Computed values

compound; space group; system; functional; remark; theoretical bandgap energy [eV]; lab value
(11-20) rhombohedral As1 Ga1 In1 Sb1 surface; R3m, No. 160; slab thickness = 6.4 Å; RPBE; doubtful: so small a gap may close between the k-points; 0.10; -
trigonal Pt1 S2; P-3m1, No. 164; -; rev-vdW-DF2; -; 0.00; band gap = 0.95 eV (layer-type structure)
(100) orthorhombic As3 Ga1 In2 surface; Imm2, No. 44; slab thickness = 6.3 Å; GGA-PBEsol; -; 0.32; -
monoclinic F3 Mg1 N3 Pd3; Pm, No. 6; -; GGA-PBEsol; -; 0.00; -